Relaxed structures from a DFT study of Ag at the coincidence interface of Ir(111) with β-Si3N4(0001)

They can include metastable forms and reference structures, such as a clean host or a free molecule. Learned potentials proposed many of the starting structures, and made any amorphous part.

A slab (AgIr125N96Si72, net moment 0.8 μB), relaxed in r2SCAN with the first 67 atoms held:
294
Lattice="13.5935 0 0 -6.7967 11.7723 0 0 0 34.08" pbc="T T F"
N 4.512 0.007 15.265
N 11.263 1.143 15.309
N 2.021 1.412 15.267
N 6.974 1.462 15.267
Si 5.238 1.579 15.294
N 4.63 4.959 15.343
N 0.153 5.286 15.309
N 8.916 5.365 15.309
N -2.256 8.92 15.267
N 1.944 9.202 15.343
N 6.962 9.406 15.343
Si -1.286 10.365 15.294
Si -4.009 11.622 15.294
Si -1.24 2.526 15.41
Si 9.57 3.73 15.41
Si -1.59 5.539 15.41
Si 5.612 6.444 15.424
Si 2.74 7.608 15.424
Si 5.184 9.514 15.424
N 11.308 3.931 15.517
N 4.512 7.856 15.495
Si 10.638 0.276 16.682
Si 7.883 1.437 16.733
Si 1.588 2.211 16.733
N 4.718 2.366 16.71
N 2.419 3.825 16.675
Si 4.221 4.007 16.731
Si 1.216 5.178 16.682
Si 8.479 6.34 16.682
N 6.784 6.451 16.665
N 2.16 6.59 16.665
N -4.545 8.058 16.675
Si -2.731 8.146 16.733
Si 7.99 9.528 16.731
Si 1.325 10.032 16.731
N -0.345 10.422 16.71
N 4.593 10.525 16.665
N -4.431 10.778 16.71
N 2.068 11.683 16.675
N -0.155 2.509 16.801
N 9.012 2.798 16.801
N -2.118 6.487 16.801
Ir 4.514 1.592 18.641
Ir 10.074 1.666 18.585
Ir 0.295 3.995 18.585
Ir 9.963 6.134 18.585
Ir -3.658 10.989 18.641
Ir -0.913 10.986 18.641
Ir -0.835 1.588 18.661
Ir 8.554 3.848 18.661
Ir 7.115 6.255 18.73
Ir -0.98 6.359 18.661
Ir 1.825 6.401 18.73
Ir 4.596 10.91 18.73
Ir 11.308 3.931 18.84
Ir 3.032 3.961 18.783
Ir 5.827 3.951 18.783
Ir 8.624 8.521 18.783
Ir 0.473 8.669 18.783
Ir 7.236 10.947 18.783
Ir 1.879 11.084 18.783
Ir 1.815 1.53 18.889
Ir 7.179 1.582 18.889
Ir 4.49 6.31 18.857
Ir 3.184 8.647 18.857
Ir 5.862 8.61 18.857
Ir -2.255 8.682 18.889
Ag -0.014 7.844 6.315
N 4.503 0.011 6.5
N -2.27 3.936 6.528
N 4.495 7.874 6.522
N 11.328 1.077 6.725
N 6.982 1.394 6.707
N 2.049 1.462 6.705
N 4.481 5.035 6.714
N 8.844 5.357 6.719
N 0.187 5.535 6.734
Si -1.483 5.581 6.714
N -2.168 8.886 6.725
N 1.904 9.196 6.725
N 6.983 9.271 6.71
Si 2.799 0.069 6.94
Si 5.399 1.47 6.939
Si 12.106 2.462 6.969
Si 9.64 3.982 6.953
Si 5.326 6.374 6.96
Si 2.808 7.863 6.978
Si 5.403 9.317 6.958
Si -1.457 10.324 6.967
Si 8.01 1.439 8.046
Si 10.811 0.204 8.059
Si 1.52 2.329 8.054
N 4.708 2.478 8.133
N 9.088 2.87 8.147
N 2.237 3.941 8.067
Si 3.993 4.134 8.055
Si 1.194 5.365 8.079
Si 8.338 6.239 8.053
N -4.543 7.868 8.058
Si -2.785 8.017 8.079
Si 8.003 9.285 8.053
Si 1.521 10.174 8.086
N -4.494 10.717 8.127
N 2.254 11.769 8.057
N -0.253 2.568 8.155
N -2.108 6.391 8.168
N 6.544 6.473 8.152
N 2.321 6.778 8.195
N 4.679 10.297 8.152
N -0.252 10.422 8.173
N 4.511 0.019 9.526
N 11.341 1.014 9.578
N 1.969 1.449 9.563
N 7.032 1.489 9.562
Si 5.267 1.649 9.6
Si -1.25 2.482 9.624
Si 9.521 3.764 9.62
N 11.298 3.926 9.561
N 4.536 4.945 9.574
N 0.222 5.406 9.579
N 8.766 5.37 9.575
Si -1.549 5.556 9.59
Si 5.555 6.393 9.626
Si 2.743 7.683 9.649
N 4.52 7.857 9.563
N -2.264 8.877 9.573
N 1.984 9.29 9.579
N 7.025 9.341 9.569
Si 5.26 9.484 9.627
Si -1.254 10.331 9.628
Si -4.072 11.62 9.602
N 9.048 0.007 11.014
Si 10.812 0.191 11.015
Si 8.009 1.446 11.004
Si 1.52 2.319 11.004
N -0.251 2.492 11.046
N 4.752 2.505 11.016
N 9.038 2.893 11.044
N 2.247 3.936 11.015
Si 4.009 4.123 11.016
Si 1.201 5.367 11.016
Si 8.319 6.237 11.014
N -2.05 6.411 11.037
N 6.549 6.412 11.045
N 9.041 7.856 11.013
Si -2.787 8.029 11.007
Si 8 9.29 11.013
Si 1.532 10.162 11.024
N -0.241 10.331 11.029
N 4.746 10.341 11.043
N -4.562 10.741 11.014
N 2.242 6.814 11.056
N 4.512 0.007 12.422
N 2.001 1.444 12.44
N 7.012 1.464 12.441
N -2.272 8.885 12.444
N 11.325 1.044 12.456
Si 5.239 1.63 12.451
Si -1.246 2.495 12.494
Si 9.543 3.752 12.492
N 11.308 3.931 12.504
N 4.529 4.975 12.462
N 0.207 5.388 12.457
N 8.8 5.362 12.455
Si -1.56 5.552 12.487
Si 5.558 6.423 12.496
Si 2.75 7.666 12.504
N 4.512 7.856 12.497
N 2.011 9.283 12.466
N 7 9.312 12.46
Si 5.231 9.477 12.496
Si -1.244 10.338 12.46
Si -4.053 11.599 12.451
N 9.049 0 13.93
Si 10.815 0.196 13.896
Si 8.011 1.447 13.88
Si 1.517 2.318 13.88
N -0.255 2.484 13.932
N 4.744 2.499 13.875
N 9.04 2.898 13.932
N 2.252 3.94 13.93
Si 4.031 4.122 13.907
Si 1.197 5.37 13.897
Si 8.32 6.227 13.896
N -2.046 6.412 13.931
N 6.56 6.425 13.919
N 2.249 6.796 13.923
N 9.033 7.855 13.93
Si -2.788 8.028 13.881
Si 7.987 9.306 13.906
Si 1.52 10.141 13.91
N -0.241 10.334 13.879
N 4.728 10.345 13.918
N -4.559 10.735 13.874
Ir 11.317 0.819 20.842
Ir 0.402 5.487 20.844
Ir 8.612 5.475 20.843
Ir 0.422 0.787 20.996
Ir 3.198 0.764 20.951
Ir 5.828 0.762 20.952
Ir 8.602 0.817 21.022
Ir -0.931 3.138 21.004
Ir 1.762 3.138 21.02
Ir 4.485 3.136 20.956
Ir 9.948 3.147 21.004
Ir 7.237 3.155 20.995
Ir -2.279 5.496 21.004
Ir 3.113 5.493 20.971
Ir 5.866 5.467 20.985
Ir -3.624 7.824 21.019
Ir -0.919 7.839 20.997
Ir 7.251 7.818 20.971
Ir 1.772 7.871 20.983
Ir 4.512 7.851 21.019
Ir -4.985 10.185 20.954
Ir 0.443 10.232 20.955
Ir 3.17 10.242 20.973
Ir 5.899 10.217 20.986
Ir -2.286 10.257 20.953
Ir 1.79 0 23.196
Ir 4.512 0.004 23.217
Ir 7.23 0.009 23.179
Ir 9.955 -0.001 23.189
Ir 0.422 2.351 23.202
Ir 3.149 2.354 23.18
Ir 5.869 2.363 23.197
Ir 8.591 2.372 23.204
Ir 11.303 2.352 23.188
Ir -0.918 4.71 23.185
Ir 1.793 4.722 23.189
Ir 4.499 4.707 23.186
Ir 7.221 4.724 23.196
Ir 9.948 4.72 23.185
Ir -2.273 7.06 23.204
Ir 0.449 7.069 23.196
Ir 3.142 7.075 23.193
Ir 5.869 7.054 23.193
Ir 8.582 7.062 23.19
Ir -3.639 9.419 23.178
Ir -0.921 9.421 23.196
Ir 1.795 9.436 23.186
Ir 4.526 9.426 23.194
Ir 7.242 9.414 23.186
Ir 5.867 11.762 23.195
Ir 1.791 1.57 25.412
Ir 4.505 1.572 25.39
Ir 7.227 1.579 25.413
Ir 9.952 1.581 25.393
Ir 12.665 1.572 25.403
Ir 0.427 3.929 25.391
Ir 3.142 3.927 25.394
Ir 5.87 3.931 25.4
Ir 8.589 3.933 25.403
Ir 11.308 3.928 25.404
Ir -0.921 6.281 25.403
Ir 1.788 6.282 25.404
Ir 4.51 6.283 25.403
Ir 7.235 6.279 25.404
Ir 9.952 6.278 25.393
Ir -2.28 8.638 25.413
Ir 0.435 8.637 25.401
Ir 3.154 8.64 25.401
Ir 5.874 8.636 25.402
Ir 8.597 8.63 25.395
Ir -3.639 10.988 25.391
Ir -0.924 10.999 25.39
Ir 1.797 11.002 25.396
Ir 4.513 10.998 25.404
Ir 7.229 10.991 25.4
Ir 0.436 0.785 27.582
Ir 3.156 0.787 27.575
Ir 5.869 0.786 27.576
Ir 8.59 0.795 27.575
Ir 11.304 0.787 27.575
Ir -0.929 3.146 27.576
Ir 1.787 3.139 27.573
Ir 4.513 3.146 27.56
Ir 7.228 3.144 27.579
Ir 9.953 3.146 27.577
Ir -2.284 5.492 27.577
Ir 0.438 5.495 27.576
Ir 3.149 5.499 27.569
Ir 5.871 5.494 27.576
Ir 8.591 5.502 27.576
Ir -3.638 7.85 27.573
Ir 7.231 7.848 27.569
Ir -0.926 7.855 27.579
Ir 1.789 7.852 27.575
Ir 4.512 7.853 27.576
Ir -5.007 10.206 27.56
Ir -2.285 10.21 27.578
Ir 0.437 10.205 27.56
Ir 3.154 10.209 27.569
Ir 5.875 10.21 27.575
